clean GaN(000-1)-(2×2) surface with Ga adatoms, neutral Ca atom on Ga's site, 1.05 nm² cell
functional: r²SCAN+rVV10
remark: this method missed its lab check; the polar slab has an unscreened field
segregation energy from layer 6 to the adatom position, negative if favored: -4.56 eV
segregation energy, 6th atomic layer → 2nd atomic layer (negative = favourable): -2.87 eV
energy of the atom in the fourth layer relative to the sixth layer: -0.31 eV

rutile SnO2 (P42/mnm), Al on Sn's site next to Al on Sn's site, charge -1, spin 1/2, about Cs symmetry, nucleus: O with 2 Al at 2.11 to 2.16 Å and 1 Sn at 2.21 Å, with the most spin
functional: r²SCAN on HSE06 geometries
remark: in a test radical the isotropic part was over 25% off the all-electron value
¹⁷O isotropic hyperfine coupling constant: -98.5 MHz
¹⁷O anisotropic hfi parameter (A∥ − a)/2: -119 MHz

complex of C_Te and an adjacent in-plane V_Te in a free-standing 2H-phase MoTe<sub>2</sub> monolayer
functional: DFT-HSE06
stable charge state at midgap Fermi level: 0.00 e
stable charge state, max.: 0.00 e
lower limit of the stable charge-state range: -1 e

MoHCp(CO)3 adsorbed on Mo(110) precovered with 1.7 (Cp) per nm², 1.75 nm² cell
functional: rev-vdW-DF2
remark: an adsorbed state may be short-lived; it may split as it lands
longest carbon-oxygen bond length in the adsorbate: 1.36 angstrom
Mo–H bond length in the adsorbate: 1.94 angstrom

amorphous InGaZnO4 with 6.9 OH per nm², band of the wag of SiH2 bonded to two O (one mode per cell) at the reacting site after the step O-SiH2(NHtBu)* + H2O → O-SiH2(OH)* + tBuNH2 (earlier: SiH2(NHtBu)2 binds at O-H and loses NHtBu as tBuNH2), 1.2 nm² cell
functional: rev-vdW-DF2
remark: such values missed their lab check in r2SCAN+rVV10; one small patch, and a learned potential made the glass; the product may have lower forms
ν̃_harm: 897 cm^-1

wurtzite AlN (P63mc), Li on Al's site next to Si on Al's site, charge 0, C1 symmetry, local vibrational mode: the highest of 2, mainly a stretch of N-Si
functional: DFT-r2SCAN
remark: may lie within the host's longitudinal optical band
ν<sub>harm</sub>: 921 cm^-1
wavenumber ν̃ in the harmonic approximation (Si-30 replacing Si-28 on the defect's Si site): 915 cm^-1

H-Si(110) surface with each top Si atom singly terminated, etch step (*Si)(*SiH)2Si• + CF4(g) → (*Si)(*SiH)2SiF + CF3(g) (the dangling bond taking F from CF4), 1.25 nm² cell
functional: r²SCAN+rVV10
d(Si–F) of the new bond in the product: 1.62 angstrom

bare (111)-oriented aluminum surface, surface Al atom (bonded to 6 Al, and to C of the adsorbate; 0.5 Å above the adsorbate-free surface's top heavy atom) beside the adsorbed product of the step Pt(MeCp)Me3 → Pt(MeCp)Me2* + Me*, coverage 0.91 per nm²
functional: r²SCAN+rVV10
remark: the product may have lower forms
shortest Al–Al bond: 2.87 angstrom
maximum bond distance r<sub>max</sub>(Al–Al): 2.90 angstrom
distance from surface Al to the bonded C atom of the adsorbate: 2.01 angstrom

amorphous Ga<sub>2</sub>O<sub>3</sub> with one O atom replaced by Cl, charge +1, as a chloride ion, with Cl bonded to Ga at 2.35 Å, Ga at 2.47 Å
functional: DFT-r2SCAN
remark: a learned potential made the glass
highest harmonic wavenumber of the defect with the host atoms frozen: 264 cm^-1
Bader charge on that Cl atom: -0.66 e

amorphous SiO2 with 4.1 OH per nm², loss peak (mostly the bend of OH bonded to Si) in the infrared difference spectrum (after less before, reacting groups only, field normal to the surface, 20 cm-1 line width) of the step O-H* + (O)2Hf(NEtMe)2* → (O)3Hf(NEtMe)* + HNEtMe (earlier: Hf(NEtMe)4 binds at O-H and loses NEtMe as HNEtMe, then the grafted group loses NEtMe as HNEtMe to another O-H), 1.5 nm² cell
functional: r²SCAN+rVV10
remark: such values missed their lab check in r2SCAN+rVV10; one small patch, and a learned potential made the glass; the product may have lower forms
ν̃_harm: 1132 cm^-1

amorphous In-Ga oxide (In:Ga = 1:5), O atom (bonded to 3 Ga; 3.72 Å from the defect) at interstitial H (charge -1; as H on metal; nearest metals Ga at 1.6 Å, Ga at 1.7 Å, Ga at 2.7 Å, Ga at 3.1 Å and Ga at 3.1 Å)
functional: DFT-r2SCAN
remark: not checked against measurements; a learned potential made the glass; usually not the lowest form at this charge; without the cell's charged background, about 0.2 eV higher per unit of positive charge; with the core hole its sign may differ
initial-state contribution to the O 1s binding energy shift from the average over O atoms in the defect-free film: 0.00 eV
initial-state O 1s core-level binding energy shift relative to the same atom in the defect-free structure: -0.05 eV

a-SiO_x with x = 1.75 (simulation cell: Si<sub>40</sub>O<sub>70</sub>), one He atom, at one cell's lowest site, centred 3.12 Å from the nearest atom of the undisturbed glass, closest contact He to O 3.12 Å
functional: r²SCAN on r²SCAN+rVV10 geometries
remark: not checked against measurements; the glass is a bond-switching model; a structure isn't fully relaxed
energy of solution from the gas phase (negative if energetically favourable): -0.01 eV

reaction Co(iPr-amd)2(g) + 2/3 Si3H8(g) → CoSi2(s) + 4 CH3CCH(g) + 2 CH3CN(g) + 26/3 H2(g) + N2(g), iPr-amd: N,N'-diisopropylacetamidinate
functional: r²SCAN+rVV10//rev-vdW-DF2
remark: this method missed its lab check, putting depositions too far uphill
ΔE<sub>elec</sub> of reaction: 12.57 eV
reaction free energy at 200 °C with each gas at 1 bar: 0.99 eV
reaction free energy at 300 °C with each gas at 1 bar: -1.00 eV
reaction free energy at 400 °C with each gas at 1 bar: -3.00 eV

polar orthorhombic (Pca21) HfO2 with Sc on 9.38% of the cation sites and V on 9.38% of the cation sites, stress-free, one quasi-random Hf26Sc3V3O64 cell
functional: DFT-HSE06
mean strain-clamped static permittivity, electronic plus ionic: 26.7
long-axis (a) static dielectric constant, strain-clamped: 23.2
clamped static relative permittivity along b: 27.4
ε<sub>c</sub> at fixed strain (static, polar axis): 29.4

AuAl2 (Fm-3m), free-standing 2.97 nm thick (110) film, 14 atomic layers
functional: DFT-r2SCAN
optimized spacing between layers 1 and 2, counted from the top surface: 2.099 angstrom
optimized spacing between layers 2 and 3, counted from the top surface: 2.116 angstrom
optimized spacing between layers 3 and 4, counted from the top surface: 2.114 angstrom

reconstructed clean C54-TiSi<sub>2</sub>(001) after adsorption of 5.1 F per nm², 1.57 nm² cell
functional: r²SCAN+rVV10
remark: a rebuilt layer, which a real surface needn't reach
Q<sub>Bader</sub> (mean, before modification) of surface Ti that ends up bonded to 1 added F: 1.25 e
final-state mean Bader charge of surface titanium bonded to 1 added F: 1.55 e
pre-modification mean length of intact back-bonds to Si and Ti at surface Ti sites that receive 1 added F: 2.634 angstrom
post-modification mean length of intact back-bonds to Si and Ti at surface Ti sites with 1 added F: 2.773 angstrom

N2 adsorbed on GaN(0001), with OH on three in four of the top Ga atoms and H2O on the rest, coverage 0.95 per nm², intact
functional: r²SCAN+rVV10
remark: not checked against measurements; the slab has an unscreened polarization field; the surface is metastable, as it has a lower form
energy of adsorption, negative when adsorption is favorable: -0.13 eV

layer-doped Pca21 ZrO<sub>2</sub> (Al cation fraction 6.25%, adjacent cation planes parallel to the ab plane filled in succession, charge compensated by vacancies on 1.56% of the O sublattice), stress-free, Zr30Al2O63 cell
functional: DFT-HSE06
mean strain-clamped static permittivity, electronic plus ionic: 25.0
long-axis (a) static dielectric constant, strain-clamped: 20.5
clamped static relative permittivity along b: 26.5
ε<sub>c</sub> at fixed strain (static, polar axis): 28.0

reaction Ir(CO)2* → Ir(CO)* + CO* on Si-terminated IrSi(011) (axes b < a < c) precovered with 15.3 Si per nm², 1.57 nm² cell
functional: harmonic transition-state theory on optB88-vdW//rev-vdW-DF2
remark: the same calculation in rev-vdW-DF2 missed its lab check on clean surfaces' barriers; the surface itself rearranges; the layer rearranges into a lower form than its reference; an adsorbed state may be short-lived; the barrier may be too high, as the path starts above the reactants' lowest state; the layer is metastable
log10(k<sub>1</sub>/s⁻¹), forward step, T = 200 °C: 1.6
log10(k<sub>1</sub>/s⁻¹), forward step, T = 300 °C: 3.5
log10(k<sub>1</sub>/s⁻¹), forward step, T = 400 °C: 4.8
log10 of the site-normalized backward rate constant in s⁻¹ at unit coverages, 300 °C: 5.9

HCHO* → CH<sub>2</sub>* + O* on Ir(111) at an hfac precoverage of 1.9 nm⁻², 1.61 nm² cell, hfac: hexafluoroacetylacetonate
functional: r²SCAN+rVV10//rev-vdW-DF2
remark: not checked against measurements
energy of reaction with all species adsorbed separately: -0.09 eV

clean α-Al<sub>2</sub>O<sub>3</sub>(1-102) slab, Cl atom (bonded to Hf, and to Al of the surface; one of 3 alike) of intact adsorbed HfCl4, coverage 0.82 per nm²
functional: r²SCAN ΔSCF on r²SCAN+rVV10 geometries
remark: its lab check passed, but had no case like this
Cl 2p3/2 binding energy (referenced to the vacuum level of the adsorbate-free surface, calibrated to one measured line): 204.37 eV

gas-phase dissociative ionization e⁻ + ZrH(vinyl)3 → ZrH(vinyl)2⁺ + C2H3 + 2 e⁻
functional: CCSD(T)//ωB97X-D3(BJ)
remark: not checked against measurements
thermochemical threshold E<sub>th</sub>(0 K): 9.73 eV

amorphous In-Ga-Zn oxide (In:Ga:Zn = 4:1:1), O atom (neighbours In at 2.06 Å (which has 5 O), Zn at 2.13 Å (5 O), In at 2.15 Å (6 O), In at 2.29 Å (7 O)), defect-free, quenched sample 7, 1 eV broadening, energy scale calibrated to ZnO's measured peak
functional: LAK with a full core hole on r²SCAN geometries
remark: such values missed their lab check; a learned potential made the glass
O K-edge absorption onset at a cross section of 0.25 Mb: 531.35 eV
intensity-weighted mean energy of the O K-edge absorption (528–548 eV): 538.51 eV
position of the 1st of 2 absorption peaks at the O K edge: 533.7 eV
energy position of oxygen K-edge XANES peak 2 of 2: 538.4 eV

reaction CO* → C* + O* on Al/Cu-terminated η2-CuAl(001) (axes b < c < a)
functional: harmonic transition-state theory on optB88-vdW//rev-vdW-DF2
remark: the same calculation in rev-vdW-DF2 missed its lab check on barriers; the surface itself rearranges
log10(k<sub>1</sub>/s⁻¹), forward step, T = 200 °C: 3.2
log10(k<sub>1</sub>/s⁻¹), forward step, T = 300 °C: 4.6
log10(k<sub>1</sub>/s⁻¹), forward step, T = 400 °C: 5.6
log10 of the site-normalized backward rate constant in s⁻¹ at unit coverages, 300 °C: -3.4
log10 of the probability of reaction per surface impingement from the gas at 300 °C: -4.0

gaseous SiH3(nPr), name: propylsilane
functional: G0W0@ωB97X-D3(BJ)//ωB97X-D3(BJ)
E<sub>B</sub> of occupied level 1 (numbered from the HOMO, degenerate levels grouped): 11.0 eV
E<sub>B</sub> of occupied level 2 (numbered from the HOMO, degenerate levels grouped): 12.1 eV
E<sub>B</sub> of occupied level 3 (numbered from the HOMO, degenerate levels grouped): 12.4 eV
E<sub>B</sub> of occupied level 4 (numbered from the HOMO, degenerate levels grouped): 12.7 eV
E<sub>B</sub> of occupied level 5 (numbered from the HOMO, degenerate levels grouped): 13.9 eV
E<sub>B</sub> of occupied level 6 (numbered from the HOMO, degenerate levels grouped): 14.0 eV

Ti(0001) with its terrace covered by 0.8 Br per nm², etch step *TiBr + *Br → TiBr2(g) (the Ti is an adatom, and takes Br from the terrace), 1.19 nm² cell
functional: r²SCAN+rVV10
remark: not checked against measurements; other bonds change too; r2SCAN+rVV10's magnetism here may be an artefact
energy change of the surface reaction up to the adsorbed products, without desorption: 0.00 eV

Mo<sub>3</sub>Si (Pm-3n, #223), Ag hopping between interstitial positions
functional: PBEsol on r²SCAN geometries
remark: not checked against measurements
E<sub>m</sub> (3D): 1.12 eV
dissolution energy of Ag at the rate-limiting saddle point (reference: bulk silver): 9.07 eV
energy of the true interstitial relative to the lowest-energy configuration, in which it occupies a host site: 0.00 eV
migration barrier for purely interstitial diffusion, without occupying a host lattice site: 1.31 eV

Si(110) with an overlayer of SiO<sub>2</sub>, added P atom (bonded to 3 O at 1.59 to 1.64 Å; 4.3 Å into the amorphous SiO2 from the interface) at a Si dangling bond (backed by three O) with P in place of the Si (charge 0; 4.3 Å into the amorphous SiO2 from the interface) in a stack
functional: PBEsol ΔSCF on HSE06 geometries
remark: atoms' shifts narrowly missed their lab check; one small model of the interface
Si-VBM-referenced P 2p3/2 binding energy E<sub>b</sub> with single-line calibration to experiment: 132.83 eV

monoclinic ZrO<sub>2</sub>, complex formed by a Ti-on-Zr substitution and a Ca-on-Zr substitution, charge -1, spin 1/2, about C1 symmetry, nucleus: O with 3 Zr at 2.06 to 2.15 Å, 2.74 Å from the atom with the most spin
functional: PBEsol on HSE06 geometries
remark: this charge is never the stable one
¹⁷O isotropic hyperfine coupling constant: -2.77 MHz
¹⁷O anisotropic hfi parameter (A∥ − a)/2: -4.93 MHz
¹⁷O quadrupolar coupling constant C<sub>Q</sub>: -0.38 MHz
N↑ − N↓ in the atom's Voronoi cell: 0.030 electrons

wurtzite ZnO, Mn-on-Zn substitution, neutral, 5 unpaired electrons, averaged over directions
functional: r²SCAN + T-matrix and Boltzmann transport
remark: this method missed its lab check; leaves out scattering by the defect's spin or reorientation
defect concentration n<sub>d</sub> that lowers κ<sub>L</sub> by 10% at room temperature: 2.3e+20 cm^-3

gas-phase ion-pair formation e⁻ + CrCp(CO)2(NO) → Cr(CO)2(NO)⁺ + Cp⁻ + e⁻
functional: PBE0-D3(BJ)//ωB97X-D3(BJ)
remark: not checked against measurements; the double hybrid and the other functionals disagree; a ground state's spin is unsure
thermochemical threshold E<sub>th</sub>(0 K): 9.62 eV

oxygen-doped SiGe (F-43m) with a dopant concentration of 7.3×10²⁰ atoms/cm³ (3.12% of the germanium replaced), ordered alloy, periodic array of neutral dopants, at the undoped r2SCAN lattice, site symmetry mm2, no spin-orbit coupling
functional: HSE06 on r²SCAN geometries
remark: not checked against measurements
theoretical band gap of the pristine host: 1.091 eV